Simulation summary

With HSE06 on r2SCAN geometries, we obtain for an O atom (neighbours Ga at 1.87 Å (which has 3 O), In at 2.09 Å (5 O), In at 2.13 Å (6 O); 2.33 Å from the defect) at an O vacancy (charge +1; the missing O was bonded to 2 In and 1 Ga; nearest metals Ga at 1.3 Å, In at 2.3 Å, In at 3.0 Å, Zn at 3.1 Å and Zn at 3.6 Å) in a-InGaZnO4 model prepared by cooling at 270 K/ps (remark: a learned potential made the glass; it may ionize in a larger cell; this form is never the stable one in HSE06) a l = 0 component of the spin population in the atom's PAW augmentation sphere of 0.007 electrons and a spin-up minus spin-down p occupancy of the atom's PAW sphere of 0.034 electrons.